Simulation summary

Q: What does PBEsol on r2SCAN geometries give for Ga_Ru at the (112) APB in cubic ruthenium aluminide (space group Pm-3m) (R = 1/2[11-1], after in-plane sliding away from the ideal structure) (remark: not checked against measurements)?
A: The E_seg at the site nearest the fault plane, negative for binding is -0.600 eV.

Q: What does PBEsol on r2SCAN geometries give for Ga_Si at the (110) APB in cubic silicon carbide (space group F-43m) (after in-plane rigid-body translation from the ideal configuration, in the -1 charge state) (remark: not checked against measurements; the reference site may not be converged)?
A: The E_seg at the site nearest the fault plane, negative for binding is 0.072 eV and the ΔE_seg (most favorable site near the fault, negative = segregation favored) is -0.072 eV.

Task: estimate the PBEsol on rescaled r2SCAN geometries (VASP) result for interstitial hydrogen at a coherent (111) twin boundary in cubic gallium(III) phosphide (space group F-43m) (rotational twin, defect charge q = +1) (remark: not checked against measurements; uncertain by about 0.005 eV from the potential step across the fault).
Answer: minimum segregation energy over sites in the planar fault, for the side of the polar fault on which the defect has the lower energy, negative if bound to the fault -0.044 eV

Task: estimate the rev-vdW-DF2 result for oxygen replacing one silicon atom in the topmost atomic plane of the cobalt/silicon-terminated (100) surface of CoSi (relaxed O position: off-site) (remark: this method missed its lab check on pure metals).
Answer: impurity segregation energy, E(this site) − E(same site type 4.4 Å deep) -1.76 eV

Task: estimate the RPBE on r2SCAN geometries result for Ge replacing Si at a stacking fault with (110) fault plane in tetragonal molybdenum disilicide (space group I4/mmm) (one half-crystal displaced by 1/4[1-11] relative to the other) (remark: not checked against measurements).
Answer: E_seg at the site nearest the fault plane, negative for binding 0.055 eV and ΔE_seg (most favorable site near the fault, negative = segregation favored) -0.003 eV

Q: What does RPBE on r2SCAN geometries give for lithium on the aluminum sublattice at the γus configuration for (111) slip by 1/6[11-2] in cubic aluminum (space group Fm-3m) (remark: not checked against measurements)?
A: The E_seg at the site nearest the fault plane, negative for binding is 0.013 eV.

Task: estimate the RPBE on r2SCAN geometries result for substitutional Mn solute on the Sc site at a coherent (111) twin boundary in cubic scandium trialuminide (space group Pm-3m) (remark: not checked against measurements; the reference site may not be converged).
Answer: E_seg at the site nearest the fault plane, negative for binding -0.008 eV and ΔE_seg (most favorable site near the fault, negative = segregation favored) -0.091 eV

Task: estimate the PBEsol on rescaled r2SCAN geometries (VASP) result for Ti on Ga's site at the antiphase boundary on (110) in GaAs (space group F-43m) (after sliding sideways from the ideal structure, charge +1) (remark: not checked against measurements).
Answer: E_seg at the site nearest the fault plane, negative for binding 0.629 eV and ΔE_seg (most favorable site near the fault, negative = segregation favored) -0.030 eV

Q: What does HSE06 on r2SCAN geometries give for N on As's site at the intrinsic stacking fault on (111) in AlAs (space group F-43m) (charge 0) (remark: not checked against measurements)?
A: The E_seg at the site nearest the fault plane, negative for binding is -0.008 eV and the ΔE_seg (most favorable site near the fault, negative = segregation favored) is -0.018 eV.

Task: estimate the PBEsol on r2SCAN geometries result for Mn on Ir's site at the intrinsic stacking fault on (111) in Ir (space group Fm-3m) (remark: not checked against measurements; this method finds another magnetic state).
Answer: E_seg at the site nearest the fault plane, negative for binding -0.187 eV

Q: What does r2SCAN (VASP) give for P on As's site at the coherent twin boundary on (111) in BAs (space group F-43m) (a rotation twin, charge 0) (remark: not checked against measurements)?
A: The E_seg at the site nearest the fault plane, negative for binding is 0.038 eV and the ΔE_seg (most favorable site near the fault, negative = segregation favored) is -0.002 eV.

Q: What does HSE06 on r2SCAN geometries give for Ca_Zn at the (11-20) prismatic stacking fault in hexagonal zinc(II) oxide (space group P63mc) (R = 1/2[1-101], q = 0) (remark: not checked against measurements)?
A: The E_seg at the site nearest the fault plane, negative for binding is -0.131 eV.

Task: estimate the rev-vdW-DF2 result for Ru in place of one Co atom 0.7 Å below the Si-terminated CoSi2(111) surface (remark: this method missed its lab check on pure metals; the thin clean slab is slightly more stable with its upper planes slid; reference state: a whole plane shifted sideways, so it may depend on the slab's size).
Answer: impurity segregation energy, E(this site) − E(same site type 3.8 Å deep) -0.37 eV

Task: estimate the r2SCAN result for Rh on Ag's site at the top of the slip by 1/6[11-2] on (111) in Ag (space group Fm-3m) (remark: not checked against measurements).
Answer: E_seg at the site nearest the fault plane, negative for binding 0.063 eV, ΔE_seg (most favorable site near the fault, negative = segregation favored) -0.001 eV and Δγ per 1% of sites (dilute random solution estimate) 2.6 mJ/m²

Q: What does PBEsol on r2SCAN geometries give for substitutional Ni solute on the Cu site at a coherent (111) twin boundary in cubic copper (space group Fm-3m) (remark: not checked against measurements)?
A: The E_seg at the site nearest the fault plane, negative for binding is 0.021 eV and the ΔE_seg (most favorable site near the fault, negative = segregation favored) is -0.005 eV.

Task: estimate the HSE06 on r2SCAN geometries result for Sc replacing Cd at the I2 fault, (0001) plane, in hexagonal cadmium sulphide (space group P63mc) (q = +1) (remark: not checked against measurements).
Answer: dopant segregation energy at the site closest to the fault plane, taken from the side of the polar fault with the lower dopant energy, negative values meaning segregation is favored 0.067 eV and dopant segregation energy at the most favorable site near the fault, taken from the side of the polar fault with the lower dopant energy, negative values meaning segregation is favored 0.021 eV